Crystal; Space group; Theory; Result
CoS₈V₃; P6₃mc, No. 186; r²SCAN; "Co 3d electron count per atom (filled states) 7.6; band center ε_3d − EF of occupied Co states -2.12 eV; V 3d electron count per atom (filled states) 3.7; band center ε_3d − EF of occupied V states -2.81 eV; S 3p electron count per atom (filled states) 4.4; band center ε_3p − EF of occupied S states -3.44 eV"
Br₇Ge₂Na₂Rb; Imm2, No. 44; r2SCAN+rVV10; "Rb 4p electron count per atom (filled states) 6.0; centre of gravity of the occupied Rb 4p states with respect to the top of the valence band -10.87 eV; Ge 4s electron count per atom (filled states) 1.9; centre of gravity of the occupied Ge 4s states with respect to the top of the valence band -6.82 eV; Ge 4p electron count per atom (filled states) 1.7; Br 4p electron count per atom (filled states) 5.5"
Ta2WMo8; C2/m; r²SCAN; "Ta 5d electron count per atom (filled states) 3.9; band center ε_5d − EF of occupied Ta states -2.42 eV; W 5d electron count per atom (filled states) 4.8; band center ε_5d − EF of occupied W states -2.93 eV; Mo 4d electron count per atom (filled states) 5.2; band center ε_4d − EF of occupied Mo states -2.73 eV"
C₉H₁₈B₁₀; P1̄, No. 2; r2SCAN+rVV10; "C 2p electron count per atom (filled states) 3.1; centre of gravity of the occupied C 2p states with respect to the top of the valence band -5.23 eV; H 1s electron count per atom (filled states) 0.8; centre of gravity of the occupied H 1s states with respect to the top of the valence band -4.63 eV; B 2p electron count per atom (filled states) 2.3; centre of gravity of the occupied B 2p states with respect to the top of the valence band -4.48 eV"
FeHf₂Mn; P4/mmm, No. 123; r²SCAN; "Hf 5d electron count per atom (filled states) 3.2; band center ε_5d − EF of occupied Hf states -2.13 eV; Mn 3d electron count per atom (filled states) 5.7; band center ε_3d − EF of occupied Mn states -2.53 eV; Fe 3d electron count per atom (filled states) 6.8; band center ε_3d − EF of occupied Fe states -1.88 eV"
C₁₄H₁₂O₂; P1̄, No. 2; r2SCAN+rVV10; "C 2p electron count per atom (filled states) 2.8; centre of gravity of the occupied C 2p states with respect to the top of the valence band -4.32 eV; H 1s electron count per atom (filled states) 0.7; centre of gravity of the occupied H 1s states with respect to the top of the valence band -5.13 eV; O 2p electron count per atom (filled states) 4.4; centre of gravity of the occupied O 2p states with respect to the top of the valence band -3.93 eV"
Ni₃Zn; Pmmn, No. 59; r²SCAN; "Ni 3d electron count per atom (filled states) 8.9; band center ε_3d − EF of occupied Ni states -2.03 eV; Zn 3d electron count per atom (filled states) 10; band center ε_3d − EF of occupied Zn states -7.36 eV"
NbNi₂Pt₂; C2/c, No. 15; r²SCAN; "Nb 4d electron count per atom (filled states) 4.2; band center ε_4d − EF of occupied Nb states -3.27 eV; Ni 3d electron count per atom (filled states) 8.8; band center ε_3d − EF of occupied Ni states -1.69 eV; Pt 5d electron count per atom (filled states) 8.9; band center ε_5d − EF of occupied Pt states -3.95 eV"
BaCu₂Zn; R3̄m, No. 166; r²SCAN; "Ba 5p electron count per atom (filled states) 6.0; band center ε_5p − EF of occupied Ba states -14.21 eV; Cu 3d electron count per atom (filled states) 9.8; band center ε_3d − EF of occupied Cu states -3.13 eV; Zn 3d electron count per atom (filled states) 10; band center ε_3d − EF of occupied Zn states -7.43 eV"
Nb₂NiZn; P4/mmm, No. 123; r²SCAN; "Nb 4d electron count per atom (filled states) 4.5; band center ε_4d − EF of occupied Nb states -2.20 eV; Ni 3d electron count per atom (filled states) 8.8; band center ε_3d − EF of occupied Ni states -2.23 eV; Zn 3d electron count per atom (filled states) 9.9; band center ε_3d − EF of occupied Zn states -7.25 eV"
cubic perovskite SrTaO3; Pm-3m; r²SCAN; "Ta 5d electron count per atom (filled states) 2.9; band center ε_5d − EF of occupied Ta states -6.04 eV; O 2p electron count per atom (filled states) 5.1; band center ε_2p − EF of occupied O states -6.90 eV"
CoSn₂Y; Immm, No. 71; r²SCAN; "Sn 5p electron count per atom (filled states) 2.8; band center ε_5p − EF of occupied Sn states -2.98 eV"